* the reaction RhCl(PF3)2* + B* → Rh(PF3)2* + BCl* on Rh(211) precovered with 11.2 B per nm², 1.78 nm² cell: r2SCAN+rVV10//rev-vdW-DF2 (remark: the same calculation in rev-vdW-DF2 missed its lab check on clean surfaces' barriers; the surface itself rearranges; a bond is so stretched that an adsorbate may be little more than its pieces; it may split as it lands; the slab's lower magnetic state isn't used) E_act vs. separately adsorbed reactants 1.16 eV
* Mo (space group Im-3m), Al-P pair (Al on Mo's site and P on Mo's site), 108-site supercell, 4.47 Å apart, on lattice sites 4.46 Å apart, sharing 2 host neighbours: r2SCAN shortest phosphorus-molybdenum distance 2.72 angstrom, off-center displacement of P 0.01 angstrom
* clean α-Al2O3(0001) surface, Cl atom (in Cl2Si; bonded to Si, and to Al of the surface; Cl-Si 2.35 Å, Cl-surface Al 2.28 Å) of the adsorbed product of the step SiCl3* → SiCl2* + Cl* (earlier: Si2Cl6 dissociates at its bond to SiCl3; SiCl3 = trichlorosilyl), adsorbate coverage of 0.73 per nm²: HSE06 ΔSCF on r2SCAN+rVV10 geometries (remark: not checked against measurements; the product may have lower forms) EB(Cl 2p3/2) − EB(Cl 2p3/2, Cl bonded to Si in Si2Cl6 gas) -1.27 eV
* the aqueous cleavage of the Si-O bond of Si(OSiH3)(OH)2-OSiH3 (a cluster model of SiO2) by acid hydrolysis with H3O⁺, 6 further explicit waters, etchant at 1 mol/L, associative path: ωB97M-V/SMD//B3LYP-D4 (remark: this method missed its lab check; probably too high, as the hydronium must stay beside the bond) gas-phase electronic component of the free-energy barrier at 25 °C -20.0 kJ mol⁻¹, continuum solvation contribution to the Gibbs energy of activation at 25 °C 24.4 kJ mol⁻¹, vibrational zero-point term in the activation Gibbs energy at T = 25 °C 9.8 kJ mol⁻¹, thermal enthalpy correction to ΔG‡ (excluding ZPE) at 25 °C -4.9 kJ mol⁻¹, entropic contribution (−TΔS‡) to the Gibbs free energy of activation at 25 °C 69.2 kJ mol⁻¹
* HfSSe (S-Hf-Se from the bottom) on ZrS2 bilayer sliding from AbC AcB to AbC BaC stacking, registry given bottom first, anions in caps, strained to a shared lattice constant a: r2SCAN+rVV10 (remark: not checked against measurements) interlayer binding energy in AbC AcB stacking 16.09 meV Å⁻², ΔE_slide out of the AbC AcB stacking configuration 12.67 meV per unit cell, sliding barrier normalized by interface area, out of AbC AcB stacking 1.079 meV Å⁻², ΔE_slide out of the AbC BaC stacking configuration 11.58 meV per unit cell, peak shear stress τ_max, sliding from the AbC AcB stacking 252 MPa
* the transition state of the gas-phase abstraction Ru(PhEt)(chd) + F → Ru(cyclo[C(CHCH3)CHCHCHCHCH])(chd) + HF, doublet path; PhEt: ethylbenzene, chd: 1,3-cyclohexadiene: ωB97X-D3(BJ) r_C–H (breaking bond) 1.37 angstrom, Mayer bond index of the breaking C···H bond 0.50, interatomic distance R(F-H) of the incipient bond 1.18 angstrom, MBO(F···H) for the bond being formed 0.44
* bare Ir(111) surface, band of the C-H stretch of CH bonded to two C and Ru (the lower in wavenumber of 2 such; one mode per cell) at the reacting site after the step Ru(EtCp)2 → C14H17Ru* + H* (Ru(EtCp)2 dissociates at a C-H bond of an ethyl's CH3), in-plane cell area of 1.0 nm²: PBEsol (remark: the product may have lower forms) mean internuclear distance r of the bonds taking part in the stretch 1.097 angstrom
* 2×1 reconstruction of the clean Ge(001) surface, neutral Bi atom on Ge's site, A = 1.28 nm² per surface cell: RPBE//r2SCAN+rVV10 (remark: r2SCAN+rVV10 missed its lab check; includes a rearrangement of the surface) energy of the atom in the outermost layer relative to the ninth layer -1.80 eV
* the reaction 1/2 [ScI3]2(g) + 5/2 SiH4(g) → ScSi(s) + 3/2 SiI2(g) + 5 H2(g): optB88-vdW//rev-vdW-DF2 (remark: this method missed its lab check, putting depositions too far uphill) reaction energy (electronic) 3.16 eV, free energy of reaction, ΔGr, at 200 °C and a partial pressure of 1 bar for each gas 0.94 eV, free energy of reaction, ΔGr, at 300 °C and a partial pressure of 1 bar for each gas 0.53 eV, free energy of reaction, ΔGr, at 400 °C and a partial pressure of 1 bar for each gas 0.10 eV
* SiH3SiH2SiH2 adsorbed on Si-terminated TaSi2(10-12) precovered with 7.9 Br per nm², 1.53 nm² cell: rev-vdW-DF2 (remark: this method missed its lab check on clean surfaces; the surface itself rearranges; the layer rearranges into a higher form than its reference, and a lower one may exist; the layer has a lower arrangement that the search missed; may include a further rebuilding of the surface) formation energy ΔEf with respect to gaseous SiH4 and H2 -0.02 eV
* monoclinic ZrO2, Ga–Si complex (Ga_Zr–Si_Zr), charge 0, spin 1/2, about C1 symmetry, nucleus: O with 1 Si at 1.64 Å, 1 Ga at 2.04 Å and 1 Zr at 2.19 Å, 4.25 Å from the atom with the most spin: r2SCAN on HSE06 geometries (remark: a lower, rearranged state exists; in a test radical the isotropic part was over 25% off the all-electron value) ¹⁷O Fermi contact term -5.11 MHz, uniaxial hyperfine constant b of the oxygen-17 nucleus (A∥ = a + 2b) -4.82 MHz
* SiH3CH3* → SiH2CH3* + H* over RuSi(110) in the CsCl structure type, Ru/Si-terminated, carrying 6.2 CO/nm², in-plane cell area 0.97 nm²: rev-vdW-DF2 Si-H separation at the saddle point for the dissociating bond 3.36 angstrom, magnitude of the TS imaginary frequency with the slab atoms held fixed 406 cm-1, net Bader charge of the adsorbate at the transition state -0.21 e, zero-point energy correction to the forward activation energy -0.05 eV
* Ge (space group Fd-3m, No. 227), Ge-site N impurity at the 90-degree Shockley partial dislocation, Burgers vector 1/6⟨112⟩, line along ⟨110⟩, glide plane (111), core structure: glide set, with the double-period reconstruction, one defect per 16.1 Å of line: r2SCAN (remark: this method missed its lab check in Si) dislocation binding energy for a Fermi level 0.02 eV above the valence band maximum, positive if attractive 1.02 eV, dislocation binding energy for a Fermi level 0.24 eV above the valence band maximum, positive if attractive 1.28 eV
* amorphous In-Ga-Zn-O (In:Ga:Zn = 1:1:4), O atom (bonded to 1 In and 3 Zn; 3.29 Å from the defect) at an O vacancy (charge 0; the missing O was bonded to 1 In and 2 Zn; nearest metals Zn at 1.6 Å, Zn at 1.7 Å, In at 1.8 Å, Zn at 2.8 Å and In at 3.0 Å): r2SCAN (remark: not checked against measurements; a learned potential made the glass; with the core hole its sign may differ) initial-state O 1s core-level binding energy shift relative to the O average in the defect-free film 0.18 eV, change in the atom's initial-state O 1s binding energy on introducing the defect -0.07 eV
* activated complex in the gas-phase protolytic reaction between SiH(CH3)3 and PH3 that yields CH3SiH(CH3)PH2 and CH4, singlet PES: ωB97X-D3(BJ) imag. freq. (abs. value) 1137 cm-1, r_Si–H (extra reactant–reactant bond) 1.71 angstrom, Mayer bond index of the additional Si–H bond joining the two reactants 0.26, Hirshfeld group charge Q of the atoms originating from the first reactant 0.18 e
* amorphous ZrO2 on amorphous Al2O3, Zr atom (bonded to 6 O at 2.08 to 2.22 Å and 1 H at 2.15 Å; bonded to the added H; 4.8 Å into the amorphous ZrO2 from the interface) at interstitial H (charge -1; 4.0 Å into the amorphous ZrO2 from the interface) in a stack: PBEsol ΔSCF on HSE06 geometries (remark: atoms' shifts narrowly missed their lab check; one small model of the interface; includes a wider rearrangement of the stack) EB(Zr 3d, with defect) − EB(Zr 3d, same atom without defect) -0.21 eV, contribution of initial-state effects to the zirconium 3d XPS shift compared with the same atom without the defect -0.06 eV, screening part of the defect-induced Zr 3d core-level shift (same atom, with vs. without the defect) -0.15 eV
* amorphous In-Ga-Zn-O (In:Ga:Zn = 3:2:1), Ga atom (bonded to 5 O; to 4 O without the defect; 2.36 Å from the defect) at interstitial H (charge -1; as a hydroxyl; nearest metals Ga at 2.4 Å, Ga at 2.5 Å, Zn at 2.5 Å, In at 2.7 Å and In at 2.7 Å): LAK on r2SCAN geometries (remark: such values missed their lab check; a learned potential made the glass; it may ionize in a larger cell; metals trap two of the electrons, and in HSE06 such forms are almost never as stable as charge +1; the sign means little, as η is near 1) ⁷¹Ga quadrupolar coupling constant C_Q -29.3 MHz
* α-cristobalite SiO2(101) with a single-silanol density of 4.9 nm⁻², band of the bend of OH bonded to Si (mixed with the Si-O stretch of OH bonded to Si; the higher in wavenumber of 2 such; one mode per cell) at the reacting site before the step O-HfCl3* + MeNH2 → O-HfCl2(NHMe)* + HCl (earlier: HfCl4 binds at O-H and loses Cl as HCl), in-plane cell area of 1.6 nm²: PBEsol (remark: not checked against measurements) surface-normal component of the infrared intensity per cell 4.1 km/mol
* metathesis reaction AlH2F + BH3 → AlH3 + BH2F in the gas phase: PBE0-D3(BJ)//ωB97X-D3(BJ) (remark: not checked against measurements) molar reaction enthalpy ΔrH at T = 298 K 33.7 kJ mol⁻¹
* amorphous indium-gallium oxide (1:2 In:Ga), Ga atom (with a share of the trapped electrons; neighbours O at 1.83, 1.84 and 1.92 Å; nearest metal In at 2.54 Å; 3.7 Å from the defect) at interstitial H (charge -1; as a hydroxyl; nearest metals Ga at 2.4 Å, Ga at 2.4 Å, Ga at 2.5 Å, In at 2.6 Å and Ga at 3.1 Å): LAK ΔSCF on r2SCAN geometries (remark: not checked against measurements; a learned potential made the glass; metals trap two of the electrons, and in HSE06 such forms are almost never as stable as charge +1; includes a lasting rearrangement of the glass; without the cell's charged background, about 0.2 eV higher per unit of positive charge) Ga 2p chemical shift in binding energy, referenced to the average of all Ga sites in the defect-free film -0.66 eV
* ZrHfO4 (space group Pc, No. 7), Al–F complex (Al_Zr–F_O), polar orthorhombic phase, Hf and Zr in alternate (001) planes, charge +1, spin 1/2, on the O site with 2 Hf and 1 Zr at a mean 2.11 Å, about C1 symmetry, nucleus: Hf with 7 O at 2.02 to 2.30 Å, 2.3 Å from the atom with the most spin: DD-PBE0 on HSE06 geometries (remark: a lower, rearranged state exists) spin-up minus spin-down electron count in the atom's Voronoi cell -0.006 electrons
* MgCp2 adsorbed on chlorinated rutile TiO2(110), with 2.6 terminal Cl and 2.6 bridging Cl per nm², coverage 0.87 per nm², intact: r2SCAN+rVV10 slab deformation energy 0.26 eV, adsorbate distortion energy 0.18 eV, adsorbate-surface interaction energy E_int at the adsorbed geometry -1.44 eV, nonlocal correlation contribution to the adsorption energy (dispersion) -0.63 eV
* TS2 of the H2O2-mediated Zr-O bond cleavage in water for the ZrO2 model cluster Zr(OH)3-OZr(OH)3, with no O-O cleavage in H2O2, 3 further explicit waters, etchant at 1 mol/L, a path on which the metal first binds the new group; at this point: H transfer: ωB97M-V/SMD//B3LYP-D4 Wiberg bond index of the Zr–O bond to the leaving group 0.50
* gaseous AlCl(NEt2), name: chloro(diethylamido)aluminium: G0W0@ωB97X-D3(BJ)//ωB97X-D3(BJ) (remark: not checked against measurements) vertical ionization energy from occupied level 1 (counted from the HOMO, degenerate levels as one) 8.2 eV, vertical ionization energy from occupied level 2 (counted from the HOMO, degenerate levels as one) 8.7 eV, vertical ionization energy from occupied level 3 (counted from the HOMO, degenerate levels as one) 11.6 eV, vertical ionization energy from occupied level 4 (counted from the HOMO, degenerate levels as one) 11.8 eV, vertical ionization energy from occupied level 5 (counted from the HOMO, degenerate levels as one) 11.8 eV, vertical ionization energy from occupied level 6 (counted from the HOMO, degenerate levels as one) 12.0 eV